DD-RSH-CAM predicts that a gold dopant on a hafnium site (Au_Hf) in m-hafnium oxide has a (+1/-1) thermodynamic transition level above the valence band edge of 1.75 eV, a (+1/-1) thermodynamic transition level below the conduction band edge of 5.12 eV, a (-1/-2) thermodynamic transition level above the valence band edge of 3.66 eV, a (-1/-2) thermodynamic transition level below the conduction band edge of 3.21 eV, a (-2/-3) thermodynamic transition level above the valence band edge of 4.37 eV and a (-2/-3) thermodynamic transition level below the conduction band edge of 2.49 eV.
r²SCAN+rVV10 gives LaPS4 (space group I41/acd) an E_f of -1.33 eV atom⁻¹.
r²SCAN with HSE06 band edges predicts that an iron dopant on a silicon site (Fe_Si) in β-silicon nitride has a number of unpaired electrons (q = +1) of 1, a number of unpaired electrons (q = 0) of 4, a number of unpaired electrons (q = -1) of 5 and a number of unpaired electrons (q = -2) of 4.
r²SCAN with HSE06 band edges predicts that an yttrium dopant on a calcium site (Y_Ca) in lanthanum calcium oxyborate (space group Cm, No. 8) (Wyckoff 4b, (x, y, z) = (0, 0.11, 0)) has a number of unpaired electrons (q = +1) of 0.00, a number of unpaired electrons (q = 0) of 1 and a number of unpaired electrons (q = -1) of 0.00.
r²SCAN with HSE06 band edges predicts that an oxygen interstitial (O_i) in SrSnP2O8 (space group C2/c, No. 15) (optimal growth conditions for forming the defect) has a defect formation energy E^f for a mid-gap Fermi level of 3.10 eV.
r²SCAN+rVV10 predicts that the (110) facet of CdAg2GeTeSe3 (space group Cm, No. 8) (terminated by a half-occupied layer of Cd over Te, from the bulk band edges) has an ionization potential of 5.04 eV.
PBE0 predicts that a hafnium–silicon defect pair (Hf_Ge–Si_Ge) in hexagonal germanium dioxide has an E_bind for (Hf_Ge–Si_Ge)^+1 formed from Hf_Ge^+1 + Si_Ge^0 (energy released on pairing) of 0.03 eV and an E_bind for (Hf_Ge–Si_Ge)^0 formed from Hf_Ge^0 + Si_Ge^0 (energy released on pairing) of 0.08 eV.
r²SCAN with HSE06 band edges gives the copper interstitial (Cu_i) in wurtzite beryllium selenide a ZPL (h⁺ capture at q = 0) of 3.03 eV, a reorganisation energy λ for hole capture by a centre of charge 0 of 0.37 eV, a mean energy of the phonons coupled to hole capture by a centre of charge 0 of 52 meV, a lower-bound Huang-Rhys factor for capture of a hole by the defect with charge 0 of 7.1, a classical barrier for nonradiative hole capture in charge state 0 of 4.82 eV and an emission maximum assuming radiative hole capture by a center of charge 0 of 2.66 eV.
HSE06 gives a lanthanum–zirconium defect pair (La_Al–Zr_Al) in alpha-alumina (space group R-3c, No. 167) (remark: some electrons of La_Al–Zr_Al(-2) may be the host's own; shallow levels aren't counted) a most negative stable charge state of -2 e.
r2SCAN predicts that the (10-1) facet of Sn5Co2La4 (space group C2/m, No. 12) (terminated by Sn over La) has a surface relaxation Δz of the outer Sn atoms (relative to the slab center, outward positive) of -0.06 Å.
r²SCAN with HSE06 band edges gives K on Ba's site in BaSbO2Cl (space group Cmcm) (remark: further charges may be stable) a number of unpaired electrons (q = 0) of 1 and a number of unpaired electrons (q = -1) of 0.00.
HSE06 predicts that the (101) surface of AgCuAl2Te4 (space group I-4) (ending in Te over Al, from the bulk band edges) has an ionization potential of 5.60 eV.
HSE06 gives the (10-1) facet of Sr2VO9As2 (space group Cc, No. 9) (terminated by O over O and O, from the bulk band edges) an electron affinity of 3.73 eV.
HSE06 predicts that interstitial Se in SrIn2Se4 (space group Fddd) has a (+2/0) thermodynamic transition level above the valence band edge of 0.68 eV, a (+2/0) thermodynamic transition level below the conduction band edge of 1.87 eV, a (0/-2) thermodynamic transition level above the valence band edge of 1.86 eV and a (0/-2) thermodynamic transition level below the conduction band edge of 0.69 eV.
r2SCAN gives the (001) facet of Rb3NpO4(OH)2·H2O (space group P21/c, No. 14) (terminated by Rb over O, from the bulk band edges) an ionization potential of 4.92 eV.
r2SCAN predicts that VNi3Al2 (space group P4/mmm) has a minimum Ni–Al interatomic distance of 2.46 Å and a minimum V–Ni interatomic distance of 2.56 Å.
DD-RSH-CAM predicts that N on C's site in CaC2 (space group I4/mmm) has a (+1/0) thermodynamic transition level above the valence band edge of 3.85 eV and a (+1/0) thermodynamic transition level below the conduction band edge of 0.07 eV.
HSE06 predicts that W on Nb's site in Ag3NbSe2S2 (space group Cmm2) has a (+1/0) thermodynamic transition level above the valence band edge of 1.04 eV, a (+1/0) thermodynamic transition level below the conduction band edge of 1.24 eV, a (0/-1) thermodynamic transition level above the valence band edge of 2.19 eV and a (0/-1) thermodynamic transition level below the conduction band edge of 0.09 eV.
r2SCAN predicts that the (11-1) facet of fergusonite lutetium niobate (space group C2/c, No. 15) (terminated by O over Lu, from the bulk band edges) has an ionization potential of 6.05 eV.
r²SCAN+rVV10 gives the (110) facet of Bi2Ba4O (space group I4mm, No. 107) (terminated by a half-occupied layer of Ba over Ba2Bi2O, from the bulk band edges) an ionization potential of 2.30 eV.
r²SCAN with HSE06 band edges predicts that S vacancy in ErCuS2 (space group Pnma) (site 4c at 0.3 0.25 0.26) (remark: further charges may be stable) has a ZPL (h⁺ capture at q = +1) of 1.40 eV, a reorganisation energy λ for hole capture by a centre of charge +1 of 0.76 eV, a mean energy of the phonons coupled to hole capture by a centre of charge +1 of 17 meV, a lower-bound Huang-Rhys factor for capture of a hole by the defect with charge +1 of 44.3, a classical barrier for nonradiative hole capture in charge state +1 of 0.14 eV and an emission maximum assuming radiative hole capture by a center of charge +1 of 0.65 eV.
r2SCAN predicts that the (010) facet of AlZr3C (space group Cmcm, No. 63) (terminated by 2 Al over 2 Zr) has a work function Φ of 4.23 eV.
r2SCAN gives a sodium–hydrogen defect pair (Na_Zn–H_i) in wurtzite zinc oxide (remark: a level of Na_Zn may be missing) an E_bind for (Na_Zn–H_i)^0 formed from Na_Zn^-1 + H_i^+1 (energy released on pairing) of 0.96 eV.
r2SCAN gives the (110) facet of coldwellite (Ag2Pd3S) (terminated by a half-occupied layer of Pd2S2 over Pd) a surface relaxation Δz of the outer Pd atoms (relative to the slab center, outward positive) of -0.45 Å and a surface relaxation Δz of the outer S atoms (relative to the slab center, outward positive) of -0.08 Å.
r²SCAN with HSE06 band edges predicts that the hydrogen interstitial (H_i) in CuPN2 (space group I-42d, No. 122) (remark: further charges may be stable) has a (+1/-1) thermodynamic transition level above the valence band edge of 2.18 eV and a (+1/-1) thermodynamic transition level below the conduction band edge of 1.10 eV.
r2SCAN gives a lanthanum–yttrium defect pair (La_Hf–Y_Hf) in HZO (space group Pc, No. 7) (alloy in an ordered configuration) (remark: the host may rearrange around La_Hf–Y_Hf(+2); the host may rearrange around La_Hf(+1); the host may rearrange around Y_Hf(+1)) an E_bind for (La_Hf–Y_Hf)^+2 formed from La_Hf^+1 + Y_Hf^+1 (energy released on pairing) of 0.25 eV.
r2SCAN gives the (110) facet of HgK2O2 (space group I4/mmm, No. 139) (terminated by HgK2O2 over HgK2O2) a mean of the two principal surface stresses (tension positive) of 0.5 N/m.
r²SCAN with HSE06 band edges gives Si vacancy in orthorhombic Ca2Si (space group Pnma) (in the growth that favours it most) (remark: further charges may be stable) a defect formation energy E^f for a mid-gap Fermi level of 0.60 eV.
r²SCAN+U predicts that a random alloy of V0.25Rh0.75O2 (space group Pmma) has a volume per atom of 10.2 Å3/atom.
r2SCAN gives the (112) facet of SrSi2O5 (space group Cmce, No. 64) (terminated by a half-occupied layer of O over SiO2, from the bulk band edges) an electron affinity of 1.41 eV.
r2SCAN gives a random alloy of Y3.75Er1.25Si3 (space group P63/mcm) a volume per atom of 24.4 Å3/atom.
PBE0 predicts that O vacancy in HfSiO4 (space group I41/amd) (remark: some electrons of v_O(-3) may be the host's own) has a (-2/-3) thermodynamic transition level above the valence band edge of 7.09 eV.